First-principles data

compound; space group; theory; volume per atom [Å³ per atom]
Ti2VGaC; P4/mmm, tetragonal; r2SCAN; 13.8
W3Ir2N; P4132; r2SCAN; 13.3
K2Cu2HfS4; C2/m, monoclinic; r2SCAN; 20.6
GdBiO2Br2; P4mm; r²SCAN+rVV10; 20.4
LaCeMo2O8; I-4; r²SCAN+U; 14.1
Y2InGe2; P4/mbm, tetragonal; r2SCAN; 22.8
Li7Mn5O12; P-1, triclinic; r²SCAN+U; 8.7
KBaSbO4; I4mm, tetragonal; r2SCAN; 15.6
CsBa2PuO6; P21/c; r2SCAN; 19.6
C16H12Cl2CuN2O6; P-1, triclinic; r²SCAN+rVV10; 10.2
UCTe; P4/nmm, tetragonal; r2SCAN; 21.2
Cs2GaTiI6; Immm, orthorhombic; r²SCAN+U+rVV10; 41.4
C12H8N2O6U; Cc, monoclinic; r²SCAN+rVV10; 10.5
Ta5Zn; Cmmm, orthorhombic; r2SCAN; 17.4
ZrMoSb4; Cm; r2SCAN; 23.4
C8H8BrNOTe; C2/c, monoclinic; r²SCAN+rVV10; 11.6
Ba5Al5Sb; P-6m2, hexagonal; r2SCAN; 32.3
Cs5LiSb2; P6_3/mmc, hexagonal; r²SCAN+rVV10; 49.5
Zr2FePd9; P4/mmm, tetragonal; r2SCAN; 15.5
Hf2ZnP; P2_1/m, monoclinic; r2SCAN; 16.9
BaMg6Bi4; I4/mmm, tetragonal; r²SCAN+rVV10; 29.9
Fe2RhPt; Cmmm, orthorhombic; r2SCAN; 13.5
Rb2PuTa3O12; R-3m, rhombohedral; r2SCAN; 16.3
NiCoSe4; C2/m; r²SCAN+rVV10; 17.9
RbLiNpTe3; Cmcm, orthorhombic; r²SCAN+rVV10; 33.9
CuMnWO6; P4_2nm, tetragonal; r²SCAN+U; 10.3
La4AuSe3; P2/c, monoclinic; r²SCAN+rVV10; 28.7
Dy2Ni2Sn; P4/mbm; r2SCAN; 19.5
RbK(BH4)2; R-3m, rhombohedral; r2SCAN; 12.8
K4Br3Cl; Pm-3m, cubic; r²SCAN+rVV10; 33.9
Mn5Pd6Cu; Immm, orthorhombic; r2SCAN; 14.5
Pd2Cu4Au3; C2/m, monoclinic; r2SCAN; 14.3